Computed values

According to DFT (r2SCAN), Mg2NiO4 (space group Imma) has a volume of 10.0 Å³/atom.

At the DFT (r2SCAN) level, Ag4Mg2Ba (space group I4/mmm, No. 139) shows a volume of 22.3 Å³/atom.